Computed values

Formula, Symmetry, Functional, Fermi-level density of states [per eV per atom]
Pd5AuAs, P4/mmm, DFT (r2SCAN), 0.43